DFT results

Q: What does SCAN give for TiNbN<sub>2</sub> [P4/mmm] (-0.8% uniaxial strain parallel to [001]) (remark: doubtful: the k-mesh, or the interpolation on it, may be too coarse)?
A: The mean density of states in a window of roughly ±0.2 eV centred on E<sub>F</sub> is 0.455 states/eV per atom and the Fermi-surface average of v<sub>F</sub> is 7.834 10⁵ m/s.

Task: estimate the r2SCAN+rVV10 result for TaMoRhCo [Pmmm] (at 7.5 GPa).
Answer: mean density of states in a window of roughly ±0.2 eV centred on E<sub>F</sub> 0.775 states/eV per atom and Fermi-surface average of v<sub>F</sub> 5.246 10⁵ m/s